- beta-MoGe2 (103) (space group I4/mmm, #139): DFT-PBE WF 4.40 eV
- LiScF4 (112) (space group I4_1/a, #88): DFT-r2SCAN ionization energy 9.21 eV
- H|Si4|H at +1.5% strain with 16×10¹² holes per cm²: Quantum ESPRESSO (PBE, charged gate) bandgap Stark shift -29 meV, gate voltage -1.55 V, t_CET 1.74 nm
- VSb2 (space group I4/mcm): DFT-PBE magnetic moment per atom 0.00 μB/atom
- CsPt2P2 (103) (space group I4/mmm, #139): r2SCAN+rVV10 surface energy σ 0.46 J m-2
- Na2GeS3 (space group C2/m, #12): DFT-r2SCAN magnetic moment per atom 0.00 μB/atom
- TaPtSn (space group F-43m, #216): DFT-r2SCAN calculated density 13.40 g/cm3, atomisation energy per atom 5.91 eV per atom, N(E_F) 1.067 per eV per atom
- fourfold F beside Sn and Mg in polar HfO2 at Δμ(O) = −3 eV: VASP (HSE06 single points, Freysoldt) thermal trap depth of the first electron 1.23 eV, vertical excitation energy of the first trapped electron to the conduction band edge 2.60 eV